Simulation summary

Q: What does SevenNet-l3i5 (machine-learned potential) give for orthorhombic SrZnPd4 intermetallic (Cmmm, no. 65) (remark: doubtful: the cell and its end members may not have kept one structure)?
A: The formation energy referenced to the P6/mmm phases of SrZn5 and SrPd5 is -204.5 meV per atom.